Calculated properties

According to DFT (r2SCAN), ordered Ta1.8Nb0.2O5 (I-4) has an effective hole mass parallel to the ab plane of 15 m0 and a c-axis hole effective mass of 12 m0.

At the DFT (r2SCAN) level, Ti3Ni2Ir2 (C2/m) shows a ΔEf of -0.64 eV per atom.